Computed values

compound  symmetry  case  functional  lowest zone-centre optic mode frequency (negative when imaginary) [1/cm]
AgCuPdGe  F-43m  -  PET-MAD-S 1.6 (machine-learned potential)  109.4
ordered Zr0.5Ti0.5O2  C2/m  (010) biaxial strain, ε = -0.75%  DFT-r2SCAN  107.0
Ti2Pt2SiGe  P-4m2  -3.6% uniaxial deformation along [100], cell otherwise fixed  DFT-r2SCAN  117.2
Mg3SSe2  P-3m1  -  PET-MAD-S 1.6 (machine-learned potential)  95.04